DFT results

Calculations on TmSb (F-43m) with DFT-LDA yield a magnetic moment per atom of 1.00 μB per atom. Calculations on wurtzite CdS (P63mc) (+2% biaxial strain in the (0001) plane) with DFT (PBEsol) yield a total energy per atom referenced to zero strain of 5.294 meV per atom and a mean in-plane stress σ∥ (positive = tensile) of 1.849 GPa.